CsHO (Pnma) was studied in HISS+SOC, where its calculated bandgap energy equals 6.05 eV.
Within rev-vdW-DF2, AsCdPbSb (Cm) is found to have an average DOS within approximately ±0.4 eV of the Fermi level of 0.196 states/eV per atom.